First-principles data

Cu3SiS4 [Pmn2_1, orthorhombic]
functional: HSE06
theoretical electronic band gap: 0.00 eV

Gd3Al5O12 [Ia-3d]
functional: BEEF-vdW
ΔE_f: -3.26 eV atom⁻¹